An ordered monolayer of C6H6O (R-OH → RO* + ½ H2, R = phenyl) on pristine (111) facet of Au (packing density 4.58 molecules/nm², 2 per supercell) was studied in optB88-vdW on rev-vdW-DF2 geometries (remark: not checked against measurements; noisy by about 0.05 eV; without the herringbone reconstruction), where its work function of the surface without the monolayer equals 5.48 eV.

Within optB88-vdW on rev-vdW-DF2 geometries, an ordered monolayer of the phosphonic acid C8H19O3P (R-PO(OH)2 → RPO3H* + ½ H2, R = octyl) on bare Ru(10-10) (3.49 molecules per nm², 2 per cell) (remark: not checked against measurements; noisy by about 0.05 eV) is found to have a work function of the surface without the monolayer of 5.04 eV.

Within BEEF-vdW on rev-vdW-DF2 geometries, an ordered monolayer of the phosphonic acid C11H26NO3P (R-PO(OH)2 → RPO3H* + ½ H2, R = 11-aminoundecyl) on bare Ir(111) (5.24 molecules per nm², 1 per cell) (remark: not checked against measurements) is found to have a work function of the surface without the monolayer of 5.72 eV.

An ordered monolayer of the phosphonic acid C11H25O4P (R-PO(OH)2 → RPO3H* + ½ H2, R = 11-hydroxyundecyl) on pristine (111) facet of Ag (packing density 3.47 molecules/nm², 1 per supercell) was studied in optB88-vdW on rev-vdW-DF2 geometries (remark: not checked against measurements; noisy by about 0.05 eV), where its work function of the surface without the monolayer equals 4.82 eV.

Within optB88-vdW on rev-vdW-DF2 geometries, an ordered monolayer of the amine C12H27N (R-NH2 → RNH2*, R = dodecyl) on pristine (111) facet of Pd (packing density 5.09 molecules/nm², 1 per supercell) (remark: not checked against measurements; r2SCAN+rVV10's magnetism here may be an artefact; noisy by about 0.05 eV) is found to have a work function of the surface without the monolayer of 5.59 eV.

An ordered monolayer of the amine C18H39N (R-NH2 → RNH2*, R = octadecyl) on bare WC(0001), ending in W (4.55 molecules per nm², 1 per cell) was studied in optB88-vdW on rev-vdW-DF2 geometries (remark: not checked against measurements; noisy by about 0.05 eV), where its work function of the surface without the monolayer equals 5.07 eV.

An ordered monolayer of the carboxylic acid C5H10O2 (R-COOH → RCOO* + ½ H2, R = butyl) on uncoated θ-TaN(0001) whose outermost layer is Ta (packing density 3.84 molecules/nm², 2 per supercell) was studied in optB88-vdW on rev-vdW-DF2 geometries (remark: not checked against measurements; noisy by about 0.05 eV), where its work function of the surface without the monolayer equals 5.26 eV.

Within optB88-vdW on rev-vdW-DF2 geometries, an ordered monolayer of the amine C8H19N (R-NH2 → RNH2*, R = octyl) on bare Cu(110) (5.58 molecules per nm², 1 per cell) (remark: not checked against measurements; noisy by about 0.05 eV) is found to have a work function of the surface without the monolayer of 4.75 eV.